[DFT-PBEsol] K2NiF4-type Ca2SiO4 [I4/mmm], (001) surface, 11.6 Å film: CBM depth below vacuum = 0.87 eV
[DFT-HSE06] Mg2AgAlSe4(100) [I-42m, No. 121], 5.9 Å thin film: CBM depth below vacuum = 4.15 eV
[HSE06+D3] BSe [R3m], sheet, 1 layer: CBM depth below vacuum = 2.63 eV
[DFT-r2SCAN] LaTeSe2O(101) [P4/nmm, No. 129], 7.9 Å thin film: CBM depth below vacuum = 4.01 eV
[DFT-HSE06] Li2RaSiS4(100) [I-42m, No. 121], 6.6 Å thin film: CBM depth below vacuum = 2.75 eV
[DFT (LDA)] CaZrO3(010) [Cmcm, No. 63], 5.2 Å thin film: CBM depth below vacuum = 1.66 eV
[DFT-HSE06] Ba4PoI4(110) [C2/m, No. 12], 9.2 Å thin film: CBM depth below vacuum = 2.36 eV
[TASK] K2PbSeTe(010) [P21/m, No. 11], 13.5 Å thin film: CBM depth below vacuum = 1.98 eV
[r²SCAN+D3(BJ)] A-type Y2O3(10-11), 11.1 Å thin film: CBM depth below vacuum = 1.27 eV; vs lab value: Y2O3 (Ia-3): electron affinity 1.84 eV
[r²SCAN+rVV10] K2MgH4 [I4/mmm], (001) surface, 13.4 Å film: CBM depth below vacuum = 0.46 eV
[DFT-r2SCAN] Cd5S2Se3 [Imm2], (100) surface, 8.5 Å film: CBM depth below vacuum = 4.20 eV
[DFT-PBEsol] Ga4TeSeS2, sheet (remark: doubtful): CBM depth below vacuum = 4.06 eV
[DFT (LDA)] LaFI2, Bi_La in a sheet, substituted fraction x = 1/9: CBM depth below vacuum = 3.99 eV
[DFT-r2SCAN] Pt3Sn2SeS9 [Cm, No. 8], sheet, thickness of 2 layers (remark: doubtful): CBM depth below vacuum = 4.88 eV
[HISS] CuV2O6(110) [P-1, No. 2], 9.6 Å thin film: CBM depth below vacuum = 5.86 eV
[optB88-vdW] Cs2SrZn2S4(010) [C2/m, No. 12], 8.1 Å thin film: CBM depth below vacuum = 2.87 eV
[DFT-r2SCAN] CaZnP(001) [C2/m, No. 12], 12.5 Å thin film: CBM depth below vacuum = 1.92 eV
[DFT-r2SCAN] Rb2NaMnO4(010) [P21/m, No. 11], 5.9 Å thin film: CBM depth below vacuum = 1.52 eV
[DFT-HSE06] GeSi2 [Pmna], (001) surface, 8.3 Å film, hydrogen-capped: CBM depth below vacuum = 3.25 eV
[r²SCAN+D3(BJ)-ATM] Ag2InGaTe4(100) [I-42m, No. 121], 12.5 Å thin film: CBM depth below vacuum = 4.02 eV
[vdW-DF2] LiF2H(10-10) [R-3m, No. 166], 5.2 Å thin film: CBM depth below vacuum = 2.73 eV
[DFT-PBEsol] Sr2Zr3O8 [C2/m], (110) surface, 16.9 Å film: CBM depth below vacuum = 1.94 eV
[DFT-r2SCAN] InGeTe3 [P-31m, No. 162], sheet, thickness of 4 layers: CBM depth below vacuum = 4.58 eV
[DFT-HSE06] Cd2HgSeTe2(010) [Cmc21, No. 36], 3.9 Å thin film: CBM depth below vacuum = 3.60 eV